1. As10Te3 [R-3m]: r2SCAN+rVV10 formation energy from the elements 0.04 eV atom⁻¹
2. C10H10B2N4 [P2_1/m]: r2SCAN+rVV10 formation energy from the elements 0.12 eV atom⁻¹
3. Y3SnS2 [Immm]: DFT-r2SCAN formation energy from the elements -1.77 eV atom⁻¹
4. Sr5MgAg2 [I4/mcm]: DFT-r2SCAN formation energy from the elements -0.17 eV atom⁻¹
5. Mg2Ga4Sn [P-1]: DFT-r2SCAN formation energy from the elements -0.02 eV atom⁻¹
6. Ba2RhTeO6 [R-3m]: DFT-r2SCAN formation energy from the elements -1.92 eV atom⁻¹
7. ZrNb3 [Cmcm]: DFT-r2SCAN formation energy from the elements 0.08 eV atom⁻¹
8. PbMnO3 (lead manganite) [P2/c]: r2SCAN+U+rVV10 formation energy from the elements -1.55 eV atom⁻¹
9. Sc4RhZn [F-43m]: DFT-r2SCAN formation energy from the elements -0.50 eV atom⁻¹
10. Na3Sb3O6(AsO4)2 [P2_1/c]: DFT-r2SCAN formation energy from the elements -1.65 eV atom⁻¹
11. Sr2PdAu7 [P-4m2]: DFT-r2SCAN formation energy from the elements -0.51 eV atom⁻¹
12. Zr2Zn3In3 [Pmmm]: DFT-r2SCAN formation energy from the elements -0.37 eV atom⁻¹
13. MgMnSi [P4/nmm]: DFT-r2SCAN formation energy from the elements -0.25 eV atom⁻¹
14. Rb2PaPuO6 [P4/mmm]: DFT-r2SCAN formation energy from the elements -3.04 eV atom⁻¹
15. Mg2Cu6As5 [I4/mmm]: DFT-r2SCAN formation energy from the elements -0.06 eV atom⁻¹
16. Sc2PdZn5 [Cmcm]: DFT-r2SCAN formation energy from the elements -0.40 eV atom⁻¹